[r2SCAN+rVV10] LaBiTe3 [R3m], (0001) face: γ_surf = 0.2 J/m^2
[r2SCAN+rVV10] Te2Se4 [P-1], (001) face: γ_surf = 0.2 J/m^2
[DFT (r2SCAN)] Cu12Al4Ge3SiS20 [P1], (120) surface (remark: may be polar): γ_surf = 0.6 J/m^2
[DFT (r2SCAN)] Li4Ga2Al [R-3m], (20-25) surface: γ_surf = 0.6 J/m^2
[r2SCAN+rVV10] SbTe5 [R-3m], (11-23) face: γ_surf = 0.3 J/m^2
[DFT (r2SCAN)] Sc3Ru3RhSn [R-3m], (10-11) face: γ_surf = 2.0 J/m^2
[DFT (r2SCAN)] BaAg2GeS4 [I-42m], (211) face: γ_surf = 0.5 J/m^2
[DFT (r2SCAN)] ZnBe2V2O8 [P-3], (0001) face: γ_surf = 0.7 J/m^2
[DFT (r2SCAN)] Nb6Si5 [Ibam], (001) face: γ_surf = 2.0 J/m^2
[DFT (r2SCAN)] LaPd2Hg3 [P6/mmm], (11-20) face: γ_surf = 0.6 J/m^2
[DFT (r2SCAN)] PtZn4 [Cm], (021) face: γ_surf = 1.2 J/m^2
[DFT (r2SCAN)] Co3P [Cmcm], (010) face: γ_surf = 1.8 J/m^2
[DFT (r2SCAN)] La4Al4Ge6Si12O13 [Immm], (001) face (remark: may be polar): γ_surf = 1.4 J/m^2
[DFT-PBEsol] L21 Cu2HfAl, (221) face: γ_surf = 2.1 J/m^2
[r2SCAN+rVV10] Ba4ZnGaN4 [I41/amd], (100) face: γ_surf = 0.5 J/m^2
[r2SCAN+rVV10] Sr3Ag8TiNb3O13 [C2], (131) surface: γ_surf = 1.3 J/m^2
[DFT (r2SCAN)] PbBiO2I [Cmcm], (130) face: γ_surf = 0.3 J/m^2
[DFT (r2SCAN)] CuNi2O4 [Fd-3m], (111) face: γ_surf = 1.3 J/m^2
[DFT (r2SCAN)] NaPrP2S6 [P21/c], (100) face: γ_surf = 0.1 J/m^2
[r2SCAN+rVV10] Gd2RhIrB4 [P21/m], (111) face: γ_surf = 2.3 J/m^2
[DFT (r2SCAN)] TiNb [Cmmm], (100) face: γ_surf = 2.1 J/m^2
[r2SCAN+rVV10] half-Heusler TaIrSn, (111) face (remark: may be polar): γ_surf = 2.4 J/m^2
[DFT (r2SCAN)] LiCuAl4 [I4/mmm], (118) surface: γ_surf = 0.9 J/m^2
[DFT (r2SCAN)] L10 NiCu, (110) face: γ_surf = 2.1 J/m^2
[DFT (r2SCAN)] In16O17 [Amm2], (106) surface: γ_surf = 0.7 J/m^2
[DFT-PBEsol] YNiAs [P63/mmc], (11-28) face, non-spin-polarized: γ_surf = 1.4 J/m^2
[DFT (r2SCAN)] AgMg2InS4 [Cmmm], (111) face: γ_surf = 0.6 J/m^2
[DFT (r2SCAN)] Tl2LuSc5Te10 [Pm], (30-2) surface: γ_surf = 0.3 J/m^2
[r2SCAN+rVV10] TlNbI3Br2Cl [P1], (210) face: γ_surf = 0.2 J/m^2
[DFT (r2SCAN)] ZnGaAlO4 [Imma], (103) face (remark: may be polar): γ_surf = 1.7 J/m^2
[DFT (r2SCAN)] LuCu2ScS4 [P3m1], (01-12) face (remark: may be polar): γ_surf = 0.6 J/m^2
[r2SCAN+rVV10] CsNaY2In(O2)F9 [Amm2], (111) face: γ_surf = 0.7 J/m^2